First-principles data

r²SCAN run on tetragonal Mg2Au3Sn (#123) finished: first-neighbor distance r(Mg–Au) = 2.81 Å, first-neighbor distance r(Au–Sn) = 3.04 Å
r²SCAN run on WRh2Zn (P4/mmm) finished: first-neighbor distance r(Rh–Zn) = 2.63 Å, first-neighbor distance r(W–Rh) = 2.69 Å
r²SCAN run on tetragonal La2MgCu4Al3 (#115) finished: first-neighbor distance r(Cu–Al) = 2.43 Å, first-neighbor distance r(Mg–Cu) = 2.56 Å, first-neighbor distance r(La–Cu) = 3.20 Å
r²SCAN run on orthorhombic CaCuGa (#62) finished: first-neighbor distance r(Cu–Ga) = 2.56 Å, first-neighbor distance r(Ca–Cu) = 3.00 Å
r2SCAN+rVV10 run on monoclinic C8H10MnN4O6 (#14) finished: first-neighbor distance r(O–H) = 0.99 Å, first-neighbor distance r(N–H) = 1.02 Å, first-neighbor distance r(C–H) = 1.08 Å, first-neighbor distance r(C–O) = 1.25 Å, smallest nitrogen–nitrogen separation d_min = 1.33 Å, first-neighbor distance r(C–N) = 1.34 Å
r²SCAN run on monoclinic TiCoZn2 (#11) finished: smallest zinc–zinc separation d_min = 2.51 Å, first-neighbor distance r(Ti–Co) = 2.52 Å
r²SCAN run on orthorhombic Tb2Ru3Ge5 (#72) finished: first-neighbor distance r(Ru–Ge) = 2.41 Å, first-neighbor distance r(Tb–Ge) = 2.98 Å
r²SCAN run on tetragonal ordered CaIn0.75Ga0.25 (#123) finished: first-neighbor distance r(Ca–Ga) = 3.20 Å, first-neighbor distance r(Ca–In) = 3.31 Å
r²SCAN run on beta-zinc pyrovanadate finished: first-neighbor distance r(V–O) = 1.69 Å, first-neighbor distance r(Zn–O) = 1.99 Å
r2SCAN+rVV10 run on tetragonal ZrAs2Se (#99) finished: smallest arsenic–arsenic separation d_min = 2.57 Å, first-neighbor distance r(Zr–Se) = 2.80 Å
r²SCAN run on orthorhombic ZrTiSb (#62) finished: first-neighbor distance r(Ti–Sb) = 2.77 Å, first-neighbor distance r(Zr–Sb) = 2.93 Å
r²SCAN run on triclinic Eu2As2O7 (#1) finished: first-neighbor distance r(As–O) = 1.66 Å, first-neighbor distance r(Eu–O) = 2.35 Å
r2SCAN+rVV10 run on C2H2O4 (P21/c) finished: first-neighbor distance r(H–O) = 1.01 Å, first-neighbor distance r(C–O) = 1.22 Å
r2SCAN+rVV10 run on LaAc3S6 (R-3) finished: first-neighbor distance r(La–S) = 2.84 Å, first-neighbor distance r(Ac–S) = 2.94 Å
r2SCAN+rVV10 run on trigonal Sc3PoI7 (#156) finished: first-neighbor distance r(Sc–I) = 2.89 Å, first-neighbor distance r(Sc–Po) = 2.92 Å
r²SCAN run on Pr3CoGe2 (Pnma) finished: first-neighbor distance r(Co–Ge) = 2.50 Å, first-neighbor distance r(Pr–Co) = 2.93 Å, first-neighbor distance r(Pr–Ge) = 3.06 Å
r²SCAN run on tetragonal Ta4WIr5 (#123) finished: first-neighbor distance r(W–Ir) = 2.75 Å, first-neighbor distance r(Ta–Ir) = 2.79 Å
r²SCAN run on cubic Mn3Ni (#225) finished: smallest manganese–manganese separation d_min = 2.58 Å, first-neighbor distance r(Mn–Ni) = 2.58 Å
r²SCAN run on rhombohedral PaTi6Sn4 (#166) finished: smallest titanium–titanium separation d_min = 2.79 Å, first-neighbor distance r(Ti–Sn) = 2.86 Å, first-neighbor distance r(Pa–Sn) = 3.01 Å
r²SCAN run on tetragonal BaIr4Ge6 (#121) finished: first-neighbor distance r(Ir–Ge) = 2.42 Å, first-neighbor distance r(Ba–Ir) = 3.22 Å
r²SCAN run on rhombohedral KNa2Ag3P2 (#166) finished: first-neighbor distance r(Ag–P) = 2.46 Å, first-neighbor distance r(Na–P) = 2.93 Å, first-neighbor distance r(K–Na) = 3.58 Å
r²SCAN run on monoclinic silver antimonate (#12) finished: first-neighbor distance r(Sb–O) = 1.99 Å, first-neighbor distance r(Ag–O) = 2.33 Å
r²SCAN run on monoclinic MgNiIn3 (#11) finished: first-neighbor distance r(Ni–In) = 2.60 Å, first-neighbor distance r(Mg–Ni) = 2.81 Å
r2SCAN+U+rVV10 run on monoclinic Cs3NiBr5 (#12) finished: first-neighbor distance r(Ni–Br) = 2.39 Å, first-neighbor distance r(Cs–Br) = 3.53 Å